Simulation summary

With r2SCAN, we obtain for In2ScGaAl4O12 (P1, triclinic) a CBM effective mass of 0.37 mₑ.

With PBE, we obtain for a (100) film of ZrAl3 (about 8 Å thick, with Co for the outermost Al) a calculated bandgap of 0.00 eV.

Calculations on zinc-blende BeSe (F-43m) with PBEsol yield a lattice parameter along the a axis of 5.141 Å. Experiment gives it a = 5.139 Å (sphalerite, 298 K).

With PBE, we obtain for Hf substituting for Ca (14-fold site) in Ca2CdGe (Fmmm) (6.25% Hf) a density of electronic states g(E) within roughly 0.4 eV on either side of the Fermi level of 0.452 states/eV per atom.

Calculations on Hf2ZrSe6 (C2/m, monoclinic) with GLLB-SC yield a calculated bandgap of 0.78 eV.

Calculations on the (110) surface of In (Fm-3m) (6.8 Å film) with PBE yield an E_surf of 0.36 J/m2. In experiments on In (I4/mmm), the mean surface energy is 0.63 J/m² (generally measured just below the melting point).

With PW91, we obtain for an isolated sheet of PbSiCTe (remark: doubtful) an ionization energy of 3.98 eV.

Calculations on the (100) surface of perovskite BaZrS3 (Pnma) (10.8 Å film) with PET-OMat-S (machine-learned potential) yield an E_surf of 0.47 J/m2.

With r2SCAN, we obtain for the Mg2CdZnO4(11-20) surface (P3m1, trigonal) (5.0 Å thick film) an E_surf of 1.21 J/m2.

Calculations on Y2Al3In3N8 (R-3m, rhombohedral) with PBE yield a reciprocal of the direction-averaged inverse hole effective mass of 0.749 mₑ.

Calculations on a neutral N interstitial in AlN (I4/mmm) (under -2% of biaxial strain in the (001) plane, 32-atom cell, N-rich) with PBE (remark: doubtful) yield a formation energy of 6.39 eV.

With PBEsol, we obtain for the Ni2InSb(010) surface (Pmn21, orthorhombic) (18.3 Å thick film) a nearest-neighbor distance averaged over all atoms of 2.538 Å, a film thickness measured between the outermost atomic centers of 17.51 Å and a minimum atomic pair distance r_min of 2.442 Å.